Simulation summary

hydroxylated alpha-phase Al2O3 (0001) with 15.3 × 10¹⁴ bridging OH groups per cm², O atom (in C4H10AlO4; bonded to H and O; accepting an H bond from O, donating an H bond to O) of the adsorbed product of the step O-AlMe(OiPr)* + O3 → O-AlMe(OCMe2-OOOH)* (earlier: AlMe2(OiPr) monomer binds at O-H and loses Me as CH4), surface coverage 0.73 nm⁻²
functional: HSE06 ΔSCF on r2SCAN+rVV10 geometries
remark: not checked against measurements; the product may have lower forms; less sure, as electrons probably drifted into a level that the hole pulls down
core-level O 1s binding-energy shift (relative to O bonded to O in gaseous O3): -4.15 eV

amorphous Al2O3 on amorphous InGa3Zn2O8, O atom (bonded to 3 Al at 1.78 to 1.83 Å; 4.1 Å from the defect's centre; 2.2 Å into the amorphous Al2O3 from the interface) at Sn on Ga's site with added H (charge 0; 1.1 Å into the amorphous InGa3Zn2O8 from the interface) in a stack
functional: HSE06 ΔSCF
remark: atoms' shifts narrowly missed their lab check; one small model of the interface
core-level O 1s binding-energy shift (relative to the mean line inside the amorphous Al2O3 without the defect): 0.21 eV